Calculated properties

With HSE06 hybrid DFT, we obtain for In₂BiS (R3̄m, No. 166) (remark: doubtful: it relaxed to a cell whose proportions differ from the given one's by over 8%) a volume of 26.3 Å³/atom.
Calculations on K₂VMnF₆ (Fm3̄m, No. 225) with SevenNet-0 (machine-learned potential) yield a volume of 15.2 Å³/atom.
With HSE06 hybrid DFT, we obtain for Ag2HgGeTe4 (I-4) (-1.5% biaxial strain in the (001) plane) a calculated smallest direct gap of 0.546 eV, an energy relative to the unstrained cell of 1.971 meV/atom and a mean in-plane stress, positive in tension of -0.640 GPa.
Calculations on Ir₅RhSi₄ (C2/m, No. 12) with MACE-MPA-0 (machine-learned potential) yield a shear modulus (Hill average) of 97.29 GPa, a Young's modulus (Hill average) of 257.7 GPa, a highest zone-centre vibration of the computed cell of 411.6 cm⁻¹, an energy of mixing from Ir3Si2 and Rh3Si2 in the P-3m1 structure of -0.354 meV/atom, a Poisson's ratio (Hill average) of 0.325 and a longitudinal speed of sound in a polycrystal of 5.247 km/s.
Calculations on LaBiInS₄Cl (Cm, No. 8) with DFT (PBEsol) yield a volume of 22.9 Å³/atom.
Calculations on Cs₂PtCl₂Br₂ (Pmm2, No. 25) with DFT (PBEsol) yield an elastic Debye temperature of 117.7 K.
Calculations on CdZn5STe5 (Cm) with r2SCAN meta-GGA yield an energy of formation of -0.59 eV/atom.
With LAK, we obtain for NiAu₇ (Fm3̄m, No. 225) an energy of formation of 0.09 eV/atom.